Calculated properties

At the r²SCAN+rVV10 level, orthorhombic AlK2NaP2 (#72) shows a volume of 24.7 Å³/atom. According to r²SCAN+rVV10, the orthorhombic B4VY(110) surface (#55) has a surface energy of 3.04 J/m2. According to r2SCAN meta-GGA, the monoclinic Mg15PbS8Te8(22-1) surface (#5) has a surface energy of 0.44 J/m2. At the r2SCAN meta-GGA level, the (11-20) surface of MnAl2Si (P63/mmc) shows a work function of 4.44 eV. According to r2SCAN meta-GGA, tetragonal As3Ca2InPt7 (#119) has a density of 12.40 g/cm³, an energy above competing phases of -2 meV/atom, a cohesive energy of 5.02 eV/atom and a states at Fermi level of 0.33 per eV per atom. At the r²SCAN+rVV10 level, monoclinic MnNi2Te3 (#11) shows an exfoliation energy of 26.0 meV/Å² and an exfoliation energy without the dispersion term of 7.72 meV/Å². At the r2SCAN meta-GGA level, interstitial N in Gd2ZrO5 (Cmcm) shows a binding energy of one added N atom of -3.06 eV, a volume that one added N atom takes up of 2.9 Å³ and a change of the cell's net moment with one N atom added of 1 μB. At the r2SCAN meta-GGA level, Sc4TiN5 (I4/mmm) shows a formation energy of -2.12 eV/atom. According to r2SCAN meta-GGA, Al in dilute solid solution in AuCd-type IrMo has a heat of solution of Al of -0.60 eV, a heat of solution of Al at saturation of 0.79 eV and a change of volume by one atom of Al of 0.7 Å³. At the r2SCAN meta-GGA level, orthorhombic GeNb (#62) shows a formation energy of -0.27 eV/atom. At the r²SCAN+rVV10 level, tetragonal In3La5 (#140) shows a volume of 32.5 Å³/atom. According to r²SCAN+U+rVV10, 1T-chromium ditelluride has a density of 6.46 g/cm³, an energy above competing phases of 37 meV/atom and a states at Fermi level of 0.46 per eV per atom. At the r2SCAN meta-GGA level, triclinic Bi17O36TcY6 (#1) (remark: the magnetic order is undecided) shows a largest atomic moment of 2.18 μB, a magnetisation of 0.05 T and a lead of parallel spins over the best other order of 0.0 meV per magnetic atom. According to DFT (PBEsol), Ni2HfSi (P63/mmc) has a formation energy of -0.80 eV/atom. According to r2SCAN meta-GGA, monoclinic Ge2Ni3Y (#12) has a density of 7.69 g/cm³, an energy above competing phases of -11 meV/atom, a cohesive energy of 4.92 eV/atom and a states at Fermi level of 0.49 per eV per atom. According to HSE06 hybrid DFT, monoclinic Ge16NiO48Sn7 (#5) has a computed band gap of 2.52 eV.